Q: What does BEEF-vdW give for hexagonal TiSiO4 [P6_3mc] (remark: doubtful: it includes the strain energy of another functional's geometry)?
A: The ΔH_mix relative to SiO2 (P63/mmc) and TiO2 (P63/mmc) is 3.581 meV/atom.

Q: What does LDA give for Ti3SiO8 [P3m1] (remark: doubtful: it includes the strain energy of another functional's geometry)?
A: The ΔH_mix relative to SiO2 (P63/mmc) and TiO2 (P63/mmc) is 10.50 meV/atom.

Q: What does LDA give for trigonal TiSi3O8 [P3m1] (remark: doubtful: it includes the strain energy of another functional's geometry)?
A: The ΔH_mix relative to SiO2 (P63/mmc) and TiO2 (P63/mmc) is 21.16 meV/atom.